First-principles data

Crystal	Space group	System	Functional	Remark	Result
La5Ga2	#15	(001) slab, film thickness 8.7 Å	r2SCAN	-	density of states within about 0.2 eV of the Fermi level 1.139 states/eV per atom
MnIr2Ni6	#2	-	HSE06	not the ground state	density of states within about 0.2 eV of the Fermi level 0.359 states/eV per atom; spin polarisation near the Fermi level -19.27 %; largest spin moment on one atom 3.951 μB
PdAuIn2	-	slab cut parallel to the (110) plane, thickness: approx. 12 Å	HISS	doubtful	density of states within about 0.2 eV of the Fermi level 0.241 states/eV per atom
Ca2LaY	#99	(110) slab, film thickness 10.5 Å	vdW-DF-cx	-	density of states within about 0.2 eV of the Fermi level 1.448 states/eV per atom
Fr3As	#194	-	r2SCAN	-	density of states within about 0.2 eV of the Fermi level 0.583 states/eV per atom
V4Fe5Ga	P4/mmm	-	PBEsol	-	density of states within about 0.2 eV of the Fermi level 1.081 states/eV per atom; spin polarisation near the Fermi level 59.23 %; largest spin moment on one atom 0.955 μB
NiCu4	#87	(110) slab, film thickness 4.0 Å	OFR2	doubtful	density of states within about 0.2 eV of the Fermi level 0.595 states/eV per atom
ordered NbW0.5Mo0.5	#225	(110) slab, film thickness 6.8 Å	r2SCAN	-	density of states within about 0.2 eV of the Fermi level 1.011 states/eV per atom
NiCu2Sn4	#12	-	r2SCAN+rVV10	-	density of states within about 0.2 eV of the Fermi level 0.316 states/eV per atom
CoPt2Ni2Si4	-	slab cut parallel to the (11-20) plane, approximately 8 Å thick, with Mo on the outermost Co sites	r2SCAN	-	density of states within about 0.2 eV of the Fermi level 0.472 states/eV per atom
Sc2Ti2Sn2O	#139	(100) slab, film thickness 8.2 Å	r2SCAN	-	density of states within about 0.2 eV of the Fermi level 1.103 states/eV per atom
Ti8AlSb2	#12	(100) slab, film thickness 13.3 Å	r2SCAN	-	density of states within about 0.2 eV of the Fermi level 1.166 states/eV per atom
NiAu4Cu5	P4/mmm	(110) surface, 7.9 Å film	r2SCAN+rVV10	-	density of states within about 0.2 eV of the Fermi level 0.387 states/eV per atom
La2Ni2Au	#65	-	r2SCAN+rVV10	-	density of states within about 0.2 eV of the Fermi level 0.752 states/eV per atom
TaRh2Ga	P4/mmm	-	LDA	-	density of states within about 0.2 eV of the Fermi level 0.478 states/eV per atom; mean Fermi velocity 6.054 10⁵ m/s
MgScS2	#166	-	r2SCAN	-	density of states within about 0.2 eV of the Fermi level 0.425 states/eV per atom; mean Fermi velocity 4.618 10⁵ m/s
B2 VRu	Pm-3m	(110) surface, 8.4 Å film	SOGGA	-	density of states within about 0.2 eV of the Fermi level 1.059 states/eV per atom
CuIn2Sb2	#14	(001) slab, film thickness 8.4 Å	r2SCAN+D4+SOC	doubtful	density of states within about 0.2 eV of the Fermi level 0.222 states/eV per atom
Mn2AlSi	#123	(110) slab, film thickness 4.1 Å	HSE06	-	density of states within about 0.2 eV of the Fermi level 0.424 states/eV per atom; spin polarisation near the Fermi level -35.75 %; largest spin moment on one atom 3.836 μB
RhPd3As8	#148	(0001) slab, film thickness 3.5 Å	HSE06	-	density of states within about 0.2 eV of the Fermi level 0.330 states/eV per atom
rhombohedral trinickel disulfide	-	-	r2SCAN	-	density of states within about 0.2 eV of the Fermi level 0.400 states/eV per atom
IrCo2Ga	#216	-	HSE06	-	density of states within about 0.2 eV of the Fermi level 0.360 states/eV per atom; spin polarisation near the Fermi level -36.35 %; largest spin moment on one atom 2.085 μB
Ti3Nb2C4	#12	-	N12	-	density of states within about 0.2 eV of the Fermi level 0.369 states/eV per atom
YPtP	#187	(11-20) slab, film thickness 6.1 Å	PBEsol	-	density of states within about 0.2 eV of the Fermi level 0.377 states/eV per atom